Crystal, Case, Functional, Remark, Lower bound on the orders of magnitude by which uptake is faster on Cu(111) than on Al2O3 at 350 °C, "Upper bound for the uptake rate on Cu(111) relative to that on Al2O3, as log10, at 350 °C"
bare Cu(111) versus amorphous Al2O3 with 7.2 OH per nm², "initial uptake of isopropoxodimethylaluminium with no inhibitor, precursor at 10 Pa", transition-state theory on optB88-vdW//r2SCAN+rVV10 (no better than guessing on published processes), "r2SCAN+rVV10 missed its lab check on sticking probabilities; first steps on ideal surfaces, not a film's selectivity; one patch of a glass that a learned potential made; the limits are for a further step that takes 1 s or no time; the slab has a lower form; this approach missed its lab check on selectivity; uptake on Al2O3 may be too high; uptake on Cu(111) may be too high", -1.3, -0.2